OH-covered Cu2O(100) (5.6 bridging OH per nm²), a model for native Cu oxide, tetrakis(dimethylamido)hafnium adsorbed on a full inhibitor layer of 3-hexyne (bound by hexyne + H* → C6H11*; 2.8 per nm²), less one molecule per cell,, lateral cell area: 1.43 nm²
functional: r2SCAN+rVV10
smallest adsorbate–substrate H–H separation: 1.91 Å
Δz of the precursor's Hf from the undisturbed layer's top heavy atom, positive above it: 1.1 Å
q_Bader of the adsorbed molecule: 0.01 e

OH-terminated amorphous SiO2 (4.1 OH nm⁻²), reaction O-H* + Ru(EtCp)2 → O-Ru(EtCp)* + EtCpH (Ru(EtCp)2 = bis(ethylcyclopentadienyl)ruthenium) at a full inhibitor layer of 2,2,6,6-tetramethyl-3,5-heptanedione (enol) (bound by Hthd + OH* → C11H19O2* + H2O; 1.4 per nm²), less one molecule per cell,, lateral cell area: 1.45 nm²
functional: HSE06-D3(BJ)//r2SCAN+rVV10
remark: not checked against measurements; one patch of a glass that a learned potential made; the slab has a lower form
apparent barrier (transition state vs. separated reactants): 0.78 eV
energy barrier with respect to the adsorbed state: 1.87 eV
ΔE, separated reactants → adsorbed products: -0.07 eV
reaction energy including product desorption, relative to the separated reactants: 1.82 eV

amorphous InGaZnO4 with a surface OH density of 6.9 nm⁻², surface Ga atom (bonded to 5 O; 4.4 Å below the adsorbate-free surface's top heavy atom) beside reacted SiMe3Cl (split into C3H9Si (on O) and Cl (on In)), surface coverage 0.86 nm⁻²
functional: r2SCAN+rVV10
remark: one small patch, and a learned potential made the glass; the surface is metastable, as it has a lower form; other products may be lower
min. Ga-O bond distance: 1.85 Å
maximum bond distance r_max(Ga–O): 2.07 Å

NiSi (nickel silicide) in Pnma, freestanding [100]-oriented nanowire, 0.42 nm in diameter,, 6 atoms per unit cell, composition Ni3Si3
functional: PBEsol on rescaled r2SCAN geometries
remark: not checked against measurements; partly reconstructed from the ideal cut
energy ΔE above the bulk crystalline phase (T = 0 K): 1.634 eV atom⁻¹
energy relative to bulk, normalised to the nominal surface area (T = 0 K): 2.33 J/m^2

gas-phase dissociative ionization e⁻ + RhCp(CO)(PMe3) → RhCp(PMe3) + CO⁺ + 2 e⁻
functional: B2GP-PLYP-D3(BJ)//ωB97X-D3(BJ)
remark: not checked against measurements; a ground state's spin is unsure
0 K thermochemical threshold energy: 17.07 eV

4H-SiC in P6_3mc, interstitial H atom (H_i), 4H polytype, -1 charge state, defect concentration 1×10²⁰ cm⁻³, free-carrier scattering neglected
functional: r2SCAN + T-matrix and Boltzmann transport
remark: this method missed its lab check on dopants that give free carriers; the defect's scattering is probably a little low
average phonon-defect scattering rate at 2 THz: 0.12 ns⁻¹
average phonon-defect scattering rate at 3 THz: 0.65 ns⁻¹
average phonon-defect scattering rate at 4 THz: 2.5 ns⁻¹
average phonon-defect scattering rate at 6 THz: 44 ns⁻¹
average phonon-defect scattering rate at 8 THz: 130 ns⁻¹
average phonon-defect scattering rate at 12 THz: 48 ns⁻¹

CH3CHC(O)CHC_ads on ruthenium (0001)
functional: optB88-vdW//rev-vdW-DF2
remark: the same calculation in rev-vdW-DF2 missed its lab check
formation energy relative to CH4(g), H2O(g) and H2(g): 3.92 eV

regular Al-O bond near the interface of Al2O3 on As-terminated In0.5Ga0.5As(001), 1.0 Å into the amorphous Al2O3 from interface 1, the upper As-terminated (001) face of In0.5Ga0.5As against Al2O3, total charge 0, reaction: Al-O + H2O → Al-OH + H-O
functional: r2SCAN+rVV10
remark: one path at one site in one model; the bonds that change differ from those named; the reactants have a lower arrangement; not checked against measurements
forward energy barrier: 0.99 eV
energy difference between final and initial states, E_f − Ei: -1.73 eV

structurally distorted (100)-oriented cubic TaN with a bare surface, B atom (in B2H6; bonded to 3 H, and to N and Ta of the surface) of reacted B2H6 (rearranged), surface coverage 0.65 nm⁻²
functional: RPBE ΔSCF on r2SCAN+rVV10 geometries
remark: its lab check passed, but had no case like this; the thin slab distorts; the surface is metastable, as it has a lower form; the slab is probably too thin, so it may be 0.4 eV off; other products may be lower
B 1s binding energy (referenced to the Fermi level, calibrated to one measured line): 190.98 eV

hydroxylated alpha-Al2O3 (0001) surface with 15.3 bridging OH groups per square nanometre, reaction O-H* + SiH(NMe2)3 → O-SiH(NMe2)2* + HNMe2 (first ligand exchange), 1.37 nm² slab cell
functional: HSE06-D3(BJ)//r2SCAN+rVV10
remark: r2SCAN+rVV10 missed its lab check on barriers; a more strongly bound state lies off this path
activation energy with respect to the adsorbed reactant: 1.48 eV
overall reaction barrier, maximum energy rise from any state to a subsequent state, including product desorption: 1.48 eV

V_O in a-In-Zn-O (In:Zn = 1:1), mean over sites, Fermi level at the conduction band minimum, against ½O2
functional: HISS
remark: a learned potential made the glass; not checked against measurements; some of its traps are shallow in r2SCAN, and may ionise in a larger cell
energy required to form the defect in charge state 0: 3.61 eV

clean Si(001)-2×1 with a single Ge atom at the nearest non-bonded equivalent surface site, reaction SiH3CH3(g) → SiH2CH3* + H* (dissociative adsorption) at the two atoms of one dimer (bare Si and bare Si), 2.36 nm² slab cell
functional: transition-state theory on r2SCAN+rVV10
remark: this method missed its lab check on barriers
log10 of the reaction rate per free site in s⁻¹ from the gas at 1 Torr and 400 °C: 3.7
log10 of the reaction rate per free site in s⁻¹ from the gas at 1 Torr and 600 °C: 3.3
log10 of the reaction rate per free site in s⁻¹ from the gas at 1 Torr and 800 °C: 3.1
log10 of the reaction rate per free site in s⁻¹ from the gas at 1 Torr and 1000 °C: 3.0
log10[k(400 °C)/s⁻¹], starting from the adsorbed state: 9.8
log10[k(600 °C)/s⁻¹], starting from the adsorbed state: 10.4

adlayer of N(CH3)2 on the Al termination of Al3Ti(110), simulation cell of 1.4 nm² in the surface plane
functional: RPBE//rev-vdW-DF2
remark: not checked against measurements; lies above a mixture of thinner and denser layers in rev-vdW-DF2
average formation energy ΔE_form per adsorbed species at 5.0 adsorbates/nm², with gaseous CH4, NH3 and H2 as references: 2.49 eV

reaction Rh(C2H4)2(acac)(g) + 3 Zn(C2H5)2(g) → Rh(s) + 3 Zn(g) + 19/2 C2H4(g) + 2 CO(g) + 7/2 H2(g), acac: acetylacetonate
functional: optB88-vdW//rev-vdW-DF2
remark: this method missed its lab check, putting depositions too far uphill
reaction energy from total electronic energies: 9.46 eV
Gibbs reaction energy at 200 °C, all gases at 1 bar each: -0.89 eV
Gibbs reaction energy at 300 °C, all gases at 1 bar each: -2.78 eV
Gibbs reaction energy at 400 °C, all gases at 1 bar each: -4.64 eV

Sn at the (310)[001] Σ5 STGB of bcc Mo, taking the place of molybdenum atoms, 1.27 solute atoms per square nanometre
functional: r2SCAN + Landauer transport
remark: this method missed its lab check on pure metals' clean boundaries; may not be converged
ΔγGB (specific resistance change from the clean GB): 0.187 fΩ m²
specific resistance (resistance × area): 0.855 fΩ m²
mean electron reflection probability: 51.2 %
conductance per area from the Landauer formula: 0.5986 ×10¹⁵ S/m²

Pt2Si in I4/mmm, Pt on Si's site
functional: PBEsol + defect scattering theory
remark: not checked against measurements; spin-orbit coupling would change it
Tr(Δρ0)/(3c) (c → 0): 22.5 μΩ cm per at.%